Ba2CuZrS5 (space group Cmc21)
functional: r2SCAN+rVV10
modulus of the zirconium nuclear quadrupole coupling e²Qq/h: 24.6 MHz
highest nuclear quadrupole resonance frequency of zirconium: 7.01 MHz

Ca6RuSb2 (space group P-62m)
functional: r2SCAN+rVV10
modulus of the antimony nuclear quadrupole coupling e²Qq/h: 36.7 MHz
highest nuclear quadrupole resonance frequency of antimony: 11.0 MHz

Rb3ScCr2Se6 (space group C2/m)
functional: r2SCAN+rVV10
modulus of the chromium nuclear quadrupole coupling e²Qq/h: 0.567 MHz
highest nuclear quadrupole resonance frequency of chromium: 0.291 MHz

LiLa2PtO6 (space group P2_1/c)
functional: r²SCAN
modulus of the lanthanum nuclear quadrupole coupling e²Qq/h: 46.3 MHz
highest nuclear quadrupole resonance frequency of lanthanum: 9.41 MHz

Cs3NaMo2S8 (space group P-3m1)
functional: r2SCAN+rVV10
modulus of the molybdenum nuclear quadrupole coupling e²Qq/h: 1.13 MHz
highest nuclear quadrupole resonance frequency of molybdenum: 0.338 MHz

RbBiNiCl6 (space group P312)
functional: r2SCAN+U+rVV10
modulus of the bismuth nuclear quadrupole coupling e²Qq/h: 46.0 MHz
highest nuclear quadrupole resonance frequency of bismuth: 7.66 MHz
V_zz at the Ni nucleus: 0.26 ×10²¹ V/m²
η of the EFG at Ni: 0.00
modulus of the nickel nuclear quadrupole coupling e²Qq/h: 1.03 MHz
highest nuclear quadrupole resonance frequency of nickel: 0.517 MHz

CrFe2GaN (space group C2/m)
functional: r²SCAN
modulus of the nitrogen nuclear quadrupole coupling e²Qq/h: 0.829 MHz
highest nuclear quadrupole resonance frequency of nitrogen: 0.668 MHz

Sc2CoSb (space group P2_1/m)
functional: r²SCAN
modulus of the antimony nuclear quadrupole coupling e²Qq/h: 113 MHz
highest nuclear quadrupole resonance frequency of antimony: 33.6 MHz

HfTiFe2 (space group P4/mmm)
functional: r²SCAN
modulus of the titanium nuclear quadrupole coupling e²Qq/h: 0.616 MHz
highest nuclear quadrupole resonance frequency of titanium: 0.132 MHz
V_zz at the Fe nucleus: -0.04 ×10²¹ V/m²

Ba4CaCu2Cr4F28 (space group C2)
functional: r2SCAN+U
modulus of the copper nuclear quadrupole coupling e²Qq/h: 96.1 MHz
highest nuclear quadrupole resonance frequency of copper: 52.3 MHz

LaCu2AlSn (space group P4/nmm)
functional: r²SCAN
modulus of the aluminum nuclear quadrupole coupling e²Qq/h: 4.32 MHz
highest nuclear quadrupole resonance frequency of aluminum: 1.30 MHz
V_zz at the Sn nucleus: 5.96 ×10²¹ V/m²
η of the EFG at Sn: 0.00

SrVF6 (space group P-1)
functional: r2SCAN+U
modulus of the vanadium nuclear quadrupole coupling e²Qq/h: 12.7 MHz
highest nuclear quadrupole resonance frequency of vanadium: 2.66 MHz

Ru2MnGa (space group P4/mmm)
functional: r²SCAN
modulus of the manganese nuclear quadrupole coupling e²Qq/h: 4.83 MHz
highest nuclear quadrupole resonance frequency of manganese: 1.45 MHz
V_zz at the Ga nucleus: 1.96 ×10²¹ V/m²
η of the EFG at Ga: 0.00
modulus of the gallium nuclear quadrupole coupling e²Qq/h: 8.12 MHz
highest nuclear quadrupole resonance frequency of gallium: 4.06 MHz

V2CoIr (space group P4/mmm)
functional: r²SCAN
modulus of the cobalt nuclear quadrupole coupling e²Qq/h: 24.3 MHz
highest nuclear quadrupole resonance frequency of cobalt: 5.21 MHz

Ti3V3Au2 (space group R32)
functional: r²SCAN
modulus of the vanadium nuclear quadrupole coupling e²Qq/h: 4.57 MHz
highest nuclear quadrupole resonance frequency of vanadium: 0.978 MHz

TiCoAl (space group P6_3/mmc)
functional: r²SCAN
modulus of the cobalt nuclear quadrupole coupling e²Qq/h: 10.7 MHz
highest nuclear quadrupole resonance frequency of cobalt: 2.30 MHz

RbInH2 (space group Cmcm)
functional: r²SCAN
modulus of the indium nuclear quadrupole coupling e²Qq/h: 132 MHz
highest nuclear quadrupole resonance frequency of indium: 22.0 MHz
V_zz at the H nucleus: 0.62 ×10²¹ V/m²
η of the EFG at H: 0.00
modulus of the hydrogen nuclear quadrupole coupling e²Qq/h: 0.043 MHz
highest nuclear quadrupole resonance frequency of hydrogen: 0.032 MHz

CaAu3InAl (space group C2/c)
functional: r²SCAN
modulus of the indium nuclear quadrupole coupling e²Qq/h: 414 MHz
highest nuclear quadrupole resonance frequency of indium: 68.9 MHz
V_zz at the Al nucleus: -0.29 ×10²¹ V/m²
η of the EFG at Al: 0.67
modulus of the aluminum nuclear quadrupole coupling e²Qq/h: 1.01 MHz
highest nuclear quadrupole resonance frequency of aluminum: 0.283 MHz

La2Zn7Ge (space group P-4m2)
functional: r²SCAN
modulus of the germanium nuclear quadrupole coupling e²Qq/h: 38.7 MHz
highest nuclear quadrupole resonance frequency of germanium: 6.44 MHz

Sr2MnRh2 (space group Immm)
functional: r²SCAN
modulus of the manganese nuclear quadrupole coupling e²Qq/h: 66.2 MHz
highest nuclear quadrupole resonance frequency of manganese: 18.7 MHz
V_zz at the Rh nucleus: -8.97 ×10²¹ V/m²
η of the EFG at Rh: 0.22

Ba2NiRuO6 (space group P6_3/mmc)
functional: r2SCAN+U
modulus of the ruthenium nuclear quadrupole coupling e²Qq/h: 14.1 MHz
highest nuclear quadrupole resonance frequency of ruthenium: 4.22 MHz

Zr3Pd3Zn2 (space group P6_3/mcm)
functional: r²SCAN
modulus of the palladium nuclear quadrupole coupling e²Qq/h: 39.1 MHz
highest nuclear quadrupole resonance frequency of palladium: 10.8 MHz
V_zz at the Zn nucleus: 0.93 ×10²¹ V/m²
η of the EFG at Zn: 0.00
modulus of the zinc nuclear quadrupole coupling e²Qq/h: 2.74 MHz
highest nuclear quadrupole resonance frequency of zinc: 0.821 MHz

CdFe2I2Br6 (space group P-3)
functional: r2SCAN+U+rVV10
modulus of the iodine nuclear quadrupole coupling e²Qq/h: 375 MHz
highest nuclear quadrupole resonance frequency of iodine: 112 MHz
V_zz at the Br nucleus: 23.1 ×10²¹ V/m²
η of the EFG at Br: 0.74
modulus of the bromine nuclear quadrupole coupling e²Qq/h: 173 MHz
highest nuclear quadrupole resonance frequency of bromine: 93.8 MHz

BaLaMnSnO6 (space group Cm)
functional: r2SCAN+U
modulus of the lanthanum nuclear quadrupole coupling e²Qq/h: 28.6 MHz
highest nuclear quadrupole resonance frequency of lanthanum: 5.76 MHz
V_zz at the Mn nucleus: -2.31 ×10²¹ V/m²
η of the EFG at Mn: 0.29
modulus of the manganese nuclear quadrupole coupling e²Qq/h: 18.4 MHz
highest nuclear quadrupole resonance frequency of manganese: 5.44 MHz